r2SCAN gives rhombohedral Ru₃CoLu₂ (space group R-3m) a density of 11.98 g/cm³, an energy above competing phases of 16 meV/atom, a cohesive energy of 5.72 eV/atom and a states at Fermi level of 0.65 per eV per atom.

r2SCAN predicts that In2HfO5 (space group P21/c) has a density of 8.06 g/cm³, an energy above competing phases of 60 meV/atom and a cohesive energy of 5.69 eV/atom.

r2SCAN+rVV10 predicts that triclinic GaBeSiP₃ (space group P1) has a density of 3.12 g/cm³, an energy above competing phases of 11 meV/atom and a cohesive energy of 4.19 eV/atom.

r2SCAN+U predicts that triclinic NiCu₂O₃ (space group P-1) has a density of 6.49 g/cm³ and an energy above competing phases of 39 meV/atom.

r2SCAN gives hexagonal Ni₁₃Fe₃ (space group P-6m2) a density of 8.97 g/cm³, an energy above competing phases of 20 meV/atom, a cohesive energy of 4.73 eV/atom and a states at Fermi level of 0.74 per eV per atom.

r2SCAN+rVV10 predicts that triclinic TiRhS₃ (space group P1) has a density of 4.87 g/cm³, an energy above competing phases of 28 meV/atom, a cohesive energy of 5.13 eV/atom and a states at Fermi level of 0.42 per eV per atom.

r2SCAN predicts that Th4Ir7Cu (space group R-3m) has a density of 17.41 g/cm³, an energy above competing phases of 23 meV/atom, a cohesive energy of 7.27 eV/atom and a states at Fermi level of 0.74 per eV per atom.

r2SCAN+U predicts that orthorhombic VMnO₃ (space group Cmcm) has a density of 3.45 g/cm³ and an energy above competing phases of 8 meV/atom.

r2SCAN+rVV10 gives orthorhombic NbTaAg₂Te₅ (space group Fmmm) a density of 7.84 g/cm³, an energy above competing phases of 281 meV/atom, a cohesive energy of 3.85 eV/atom and a states at Fermi level of 0.54 per eV per atom.

r2SCAN gives tetragonal In₃Rb (space group P4/mmm) a density of 4.00 g/cm³, a cohesive energy of 2.11 eV/atom and a states at Fermi level of 0.135 per eV per atom.

r2SCAN gives tetragonal Al₃FeN₄ (space group P-42m) a density of 3.77 g/cm³, an energy above competing phases of 43 meV/atom and a cohesive energy of 5.54 eV/atom.

r2SCAN predicts that monoclinic V₈Ta₃MnN₆ (space group Cm) has a density of 8.99 g/cm³, a cohesive energy of 6.15 eV/atom and a states at Fermi level of 0.442 per eV per atom.